When ordered AlAs0.5Sb0.5(11-20) surface (R3m, #160) (film thickness 4.2 Å) is calculated with r²SCAN+rVV10, the electron affinity (EA) is 3.65 eV.

When alpha-germanium telluride(11-20) surface (R3m, #160) (film thickness 4.2 Å) is calculated with DFT-LDA, the electron affinity (EA) is 4.19 eV. Experiment gives GeTe (R3m) an electron affinity of 4.2 eV (2e+20 carriers per cm³, from Al-Al2O3-GeTe junction, tunnelling).

When HgMgSeTe(11-20) surface (R3m, #160) (film thickness 13.5 Å) is calculated with r²SCAN+D4, the electron affinity (EA) is 4.18 eV.

We ran DFT-LDA on a sheet of BiSbSe2Te (R-3m) (3 layers) and found that its electron affinity (EA) is 5.10 eV.

We ran DFT (PBE) on a freestanding sheet of SnSe2 (tin diselenide) and found that its electron affinity (EA) is 5.25 eV.

We ran RPBE+D3 on a sheet of Sn3GeS4Se4 (remark: doubtful) and found that its electron affinity (EA) is 5.27 eV.

We ran HSE06@PBE on a (001) slab of LiF (lithium fluoride) (around 10 Å in thickness) and found that its electron affinity (EA) is 0.71 eV.

We ran PBE+D3 on orthorhombic cadmium stannate(010) surface (film thickness 14.9 Å) and found that its electron affinity (EA) is 5.32 eV.

We ran vdW-DF-C09 on a freestanding sheet of HfZrTiSnS8 and found that its electron affinity (EA) is 5.58 eV.

When V_S (q = 0) in a sheet of ordered GaSe0.75S0.25 (supercell size: 32 atoms) is calculated with HSE06@PBE, the electron affinity (EA) is 4.28 eV.

When the (0001) surface of β-Si3N4 (P63/m) (7.3 Å film) is calculated with r2SCAN meta-GGA, the electron affinity (EA) is 3.64 eV. Experimentally, Si3N4 (amorphous) has an electron affinity of 2.1 eV.

When a freestanding sheet of BiSbTe3 (P2_1/m, #11) (thickness 1 layer) is calculated with RPBE+D3(BJ), the electron affinity (EA) is 4.15 eV.

When trigonal tellurium(0001) surface (P3_121, #152) (film thickness 6.0 Å) is calculated with HSE06 hybrid DFT, the electron affinity (EA) is 5.22 eV. In experiments on Te (P3121), the electron affinity is 4.6 eV.

We ran PBE+D3 on a sheet of rhombohedral Bi2Se3 (R-3m) (1 layer) and found that its electron affinity (EA) is 5.09 eV.

When GeTi2O6(001) surface (C2, #5) (film thickness 17.8 Å) is calculated with DFT (PBEsol), the electron affinity (EA) is 3.63 eV.

We ran WC on a freestanding sheet of ordered GaTe0.5Se0.5 (remark: doubtful) and found that its electron affinity (EA) is 4.29 eV.

When the (10-10) surface of Ga3PAs2 (P63mc) (10.2 Å film) is calculated with HSE06@PBE, the electron affinity (EA) is 3.59 eV.

When the (100) surface of Mg2SnO4 (magnesium orthostannate) (Pbam, #55) (film thickness 5.2 Å) is calculated with r2SCAN meta-GGA, the electron affinity (EA) is 4.30 eV.

We ran r²SCAN+D3(BJ) on a sheet of 2H-SnS2 (P-3m1) (2 layers) and found that its electron affinity (EA) is 5.18 eV. In experiments on SnS2 (P-3m1), the electron affinity is 4.16 eV (single crystal, 300 K, slight surface contamination, possible band bending, XPS and IPES).

When Cs2Se3(100) surface (Cmc2_1, #36) (film thickness 4.1 Å) is calculated with DFT (PBE), the electron affinity (EA) is 3.03 eV.

When the (11-20) surface of Mg2ZnS3 (P-3m1) (7.3 Å film) is calculated with HSE06@PBE, the electron affinity (EA) is 3.34 eV.

When the (110) surface of SnGeSSe (Pmc21) (14.6 Å film) is calculated with DFT (PBE), the electron affinity (EA) is 3.91 eV.

When CaZn2Sb2(11-20) surface (P-3m1, #164) (film thickness 4.5 Å) is calculated with DFT (PBEsol), the electron affinity (EA) is 3.10 eV.

We ran DFT (PBEsol) on the (10-10) surface of w-BN (P63mc) (11.1 Å film) and found that its electron affinity (EA) is 2.73 eV. Measurements on BN (cubic, F-43m) find an electron affinity of -0.3 eV.

We ran DFT (PBE) on a freestanding sheet of CdMnBr4 and found that its electron affinity (EA) is 4.27 eV.

We ran HSE03 on a freestanding sheet of Bi2Sb2S3Te3 (remark: doubtful) and found that its electron affinity (EA) is 5.10 eV.

We ran r2SCAN meta-GGA on the (100) surface of tetragonal SrTiO3 (I4/mcm) (11.1 Å film) and found that its electron affinity (EA) is 3.59 eV. Experiment gives SrTiO3 (Pm-3m) an electron affinity of 3.9 eV.

We ran r2SCAN meta-GGA on zincblende indium nitride(110) surface (film thickness 10.6 Å) and found that its electron affinity (EA) is 4.77 eV. In the lab, InN (P63mc) shows an electron affinity of 5.8 eV.

When ordered Hf0.5Zr0.5O2(010) surface (P2_1/m, #11) (film thickness 5.4 Å) is calculated with HSE06 hybrid DFT (remark: doubtful: the cell's symmetry or starting geometry may have kept it from a lower structure), the electron affinity (EA) is 1.76 eV.

We ran DFT (PBEsol) on the (001) surface of rutile (titanium dioxide) (film thickness 7.4 Å) and found that its electron affinity (EA) is 4.12 eV. Experiment gives TiO2 (rutile, P42/mnm) an electron affinity of 3.9 eV (approximate).

We ran DFT-LDA on the (11-20) surface of B4N3P (P3m1) (6.7 Å film) and found that its electron affinity (EA) is 3.98 eV.

When the (11-20) surface of AlBN2 (P3m1) (5.7 Å film) is calculated with HSE06@PBE, the electron affinity (EA) is 2.40 eV.